Formula, Space group, Method, Result
Y12Ni5Bi, "Immm, orthorhombic", r²SCAN, magnetization 0.013 T; P(EF) 3 %
Cs2Li2PuO6, "R-3m, rhombohedral", r²SCAN, electron density-of-states effective mass 46 m0; effective density of states at the conduction band edge at 300 K 7.9e+21 per cm³; gap to the next-higher conduction band 1.07 eV; hole effective mass mp* 6.9 m0; mh* (DOS) 16 m0; effective density of states at the valence band edge at 300 K 1.6e+21 per cm³
BaCa2Au3, "Cmmm, orthorhombic", r²SCAN, density of states at the Fermi level with spin-orbit coupling 0.59 per eV per atom
LaNi4Rh, "Cmmm, orthorhombic", r²SCAN, d ln μ/d ln V of the magnetic moment μ 1.75; bulk modulus 152 GPa
CrTi4S8, "C2/m, monoclinic", r²SCAN, bulk modulus B0 60 GPa
Ta2FeRuAs2, "Pm, monoclinic", r²SCAN, energy above hull (E_hull) 46 meV/atom; crystal binding energy relative to isolated atoms 5.86 eV per atom; volumetric mass density 11.37 g/cm³; heat of formation with spin-orbit effects included -0.424 eV per atom
LiBaScSe3, "Cmcm, orthorhombic", r²SCAN, energy above hull (E_hull) 7 meV/atom; crystal binding energy relative to isolated atoms 4.55 eV per atom; volumetric mass density 4.79 g/cm³
CaMgRh2Ge2, "P4mm, tetragonal", r²SCAN, worst-axis ρ0λ 20.5 ×10⁻¹⁶ Ω m²
Ag3MnSc3Se8, R-3m, r²SCAN, elastic stiffness C11 104 GPa; elastic stiffness C12 37.9 GPa; elastic stiffness C13 42.9 GPa; elastic stiffness C33 77.4 GPa; elastic stiffness C44 6.2 GPa; elastic stiffness C14 -2.7 GPa
Pd2InBi, Pbcm, r²SCAN, bare intraband plasma frequency ħω_p 4.72 eV; unscreened plasma energy (minimum over polarisation directions) 4.45 eV; energy of the lowest-lying plasmon 9.08 eV; negative of the ratio of the real to the imaginary part of the permittivity at 633 nm 0.91; opaque-surface solar absorptance α_sol 28 %; T_vis of a 10 nm film 30 %
HfZrRh2, Cmcm, r²SCAN, plasma energy ħω_p 3.90 eV; root-mean-square Fermi velocity 5.31 ×10⁵ m/s; interconnect figure of merit ρλ 17.8 ×10⁻¹⁶ Ω m²; min. plasma freq. 2.33 eV; ħω_p (max) 5.21 eV; resistivity × MFP along the best axis 10.2 ×10⁻¹⁶ Ω m²
CsKNaI3, P21/m, r2SCAN+rVV10, electric field gradient Vzz at Cs -3.54 ×10²¹ V/m²; (Vxx − Vyy)/Vzz at the Cs site 0.34; absolute value of the nuclear quadrupole coupling constant of cesium 0.294 MHz; frequency of the uppermost Cs NQR line 0.062 MHz; electric field gradient Vzz at K 0.79 ×10²¹ V/m²; (Vxx − Vyy)/Vzz at the K site 0.83
Sc4CuGa3, "Pmm2, orthorhombic", r²SCAN, magnetic moment 0.13 μB/atom
RbRa2AtO6, "R-3, rhombohedral", r²SCAN, electron effective mass 0.68 m0
SrMg9Al3, "C2/m, monoclinic", r²SCAN, optical reflectivity R at 450 nm 80 %; optical reflectivity R at 550 nm 80 %; optical reflectivity R at 633 nm 80 %; optical reflectivity R at 650 nm 80 %
Mg2Au3In, "P4/mmm, tetragonal", r²SCAN, mean Bader basin volume V_Bader of Mg 5.6 Å3; mean Bader basin volume V_Bader of Au 27.0 Å3; mean Bader basin volume V_Bader of In 18.3 Å3
CrB-type LuGa, -, r²SCAN, shortest Ga–Ga distance 2.57 Å; nearest-neighbour bond length d(Lu–Ga) 2.97 Å
CaCu2GaGe, Imm2, r²SCAN, plasma energy ħω_p 5.50 eV; root-mean-square Fermi velocity 7.50 ×10⁵ m/s; interconnect figure of merit ρλ 12.9 ×10⁻¹⁶ Ω m²; min. plasma freq. 4.78 eV; ħω_p (max) 6.22 eV; resistivity × MFP along the best axis 11.4 ×10⁻¹⁶ Ω m²
ZrGeF6, Cmme, r2SCAN+rVV10, Bader partial charge averaged over Zr sites 2.91 e; Bader partial charge averaged over Ge sites 1.61 e; Bader partial charge averaged over F sites -0.75 e
La5Ga2Sn5, "C2/m, monoclinic", r²SCAN, density of states at the Fermi energy 0.47 per eV per atom
C5H7Cl2N5, "Pnma, orthorhombic", r2SCAN+rVV10 shifted to the HSE06 gap, RI at 589 nm (along a) 2.00; refractive index along the b axis at 589 nm 1.58; index of refraction along c at a wavelength of 589 nm 1.97
Ag4Au4Sb, I4/mmm, r²SCAN, worst-axis ρ0λ 14.5 ×10⁻¹⁶ Ω m²
Ca2NiH6, Fm-3m, r²SCAN, nearest-neighbour bond length d(Ni–H) 1.64 Å; nearest-neighbour bond length d(Ca–H) 2.48 Å
Tl2Mg(SO4)2·6H2O, P21/c, r²SCAN, electron occupation of the 6s subshell per thallium atom 2.0; band center ε_6s − E_VBM of occupied Tl states -2.22 eV; electron occupation of the 6p subshell per thallium atom 0.4; band center ε_6p − E_VBM of occupied Tl states -2.89 eV; electron occupation of the 1s subshell per hydrogen atom 0.4; band center ε_1s − E_VBM of occupied H states -6.99 eV